Formula, Case, Method, Remark, "Effective coordination number in cation layer 2 (counted from the surface, mean of both faces)"
"unsupported monoclinic θ-Al2O3(001) film (C2/m, 6 cation layers)", "indexed on a 11.8 × 2.9 × 5.6 Å cell, bare", r2SCAN+rVV10, not checked against measurements, 4.9